compound; space group; system; functional; remark; result; experiment
ZrSn2SSe5; P3m1, #156; -; rev-vdW-DF2; -; volume 26 Å3/atom; -
InAgTe2; P3m1, #156; +0.8% biaxial strain in the (0001) plane; GGA-PBEsol; -; "a-axis length 4.595 Å; unit cell dimension c 7.336 Å; density 5.915 g/cc; mean nearest-neighbour (NN) spacing 2.749 Å; shortest center-to-vertex distance in the Te coordination polyhedron 2.707 Å; d_max from Te to its first coordination shell 2.919 Å"; unstrained InAgTe2 (chalcopyrite, I-42d): density = 6.12 g/cm³ (X-ray)
Al2NbTi5C4; P3m1, #156; -; r2SCAN meta-GGA; -; D(E) averaged from about 0.4 eV below to about 0.4 eV above EF 0.318 states/eV per atom; -
Sc2S2Te; P-3m1, #164; -; GGA-PBEsol; -; ΔHf -1.6 eV/atom; -
Li4Bi2Al2Se3S5; P1; on the lattice of Li4Tl2Al2Se3S5; GGA-PBEsol; -; "mean nearest-neighbour (NN) spacing 2.357 Å; Bi-site bond length averaged over the 4 nearest neighbours 2.717 Å"; -
Ga2CdS2Se2; P1, #1; on the lattice of MnGa2S2Se2; HSE06 hybrid DFT; -; "mean nearest-neighbour (NN) spacing 2.355 Å; Cd-site bond length averaged over the 4 nearest neighbours 2.582 Å"; -
Ni2Cu2PtFe2; C2/m, #12; -; GGA-PBEsol; -; "D(E) averaged from about 0.2 eV below to about 0.2 eV above EF 0.830 states/eV per atom; spin polarization near the Fermi level -58.67 %; maximum local spin moment 2.767 Bohr magnetons"; -
Sn4Pd; Ccce, #68; -; r2SCAN meta-GGA; -; d_max from Pd to its first coordination shell 2.816 Å; -
K2CuAuI6; I4/mmm; -; EV93; -; "threshold energy for strong absorption (10 per micrometer) 0.805 eV; optical constant n at 589 nm 1.259; optical extinction coefficient at a wavelength of 589 nm 0.855; optical constant n at 193 nm 2.286; optical extinction coefficient at a wavelength of 193 nm 0.974"; -
Zn3MgO4; Pm, #6; -1.5% uniaxial strain along [001]; rigid-ion Morse (force field); -; "strain energy 0.808 meV/atom; uniaxial tensile stress (negative in compression) -1.449 GPa"; -
Mn2Ti7; C2/m, #12; +1.6% biaxial strain in the (001) plane; OFR2; -; volume 15 Å3/atom; -
NbWMn2; Pm-3m; -; HSE06 hybrid DFT; doubtful: it includes the strain energy of another functional's geometry; total-energy difference E − E(ordered Fm-3m) 4.018 meV/atom; -
AuCuO2; R-3m; on the lattice of YCuO2; AM05+U; -; "D(E) averaged from about 0.2 eV below to about 0.2 eV above EF 0.534 states/eV per atom; mean carrier speed at the Fermi energy 2.801 10⁵ m/s"; -
RhPbRbF6; F-43m, #216; at 2 GPa; r2SCAN meta-GGA; -; volume 14 Å3/atom; -
Li2Au; Pnma, #62; -; r2SCAN meta-GGA; -; theoretical band gap 0.0 eV; -
Zr2LaKO6; P4/mmm, #123; -; DFT-LDA; doubtful: it includes the strain energy of another functional's geometry; ΔHf -3.6 eV/atom; -